Computed values

According to harmonic transition-state theory on RPBE//rev-vdW-DF2, the reaction Si2H6* → 2 SiH3* on Mo(110) precovered with 10.7 Si per nm² (1.12 nm² cell) has a lg(k_rev/s⁻¹) at 300 °C, site-normalised, unit coverages of -5.8 and a log10 of the fraction of gas-phase collisions with the surface that lead to reaction at 300 °C of -13.2.
According to harmonic transition-state theory on RPBE//rev-vdW-DF2, the reaction Mo(N(CH3)2)4* → Mo(CH3NCH2)(N(CH3)2)3* + H* on Si-terminated hexagonal MoSi2(10-11) (remark: the barrier may be too low, as DFT didn't follow the whole path) has a lg(k_rev/s⁻¹) at 300 °C, site-normalised, unit coverages of 6.6 and a log10 of the fraction of gas-phase collisions with the surface that lead to reaction at 300 °C of -17.7.